First-principles data

gallium zinc oxide (amorphous, 2 Ga per 1 Zn), O atom (bonded to 1 Ga and 2 Zn; 2.99 Å from the defect) at interstitial H (charge +1; as a hydroxyl; nearest metals Ga at 2.3 Å, Zn at 2.4 Å, Ga at 2.5 Å, Ga at 2.5 Å and Zn at 2.6 Å) / r2SCAN (remark: not checked against measurements; a learned potential made the glass; without the cell's charged background, about 0.2 eV higher per unit of positive charge; with the core hole its sign may differ) / initial-state O 1s binding-energy shift (relative to its element's mean in the defect-free film) -0.46 eV / initial-state O 1s binding-energy shift (relative to the same atom without the defect) 0.13 eV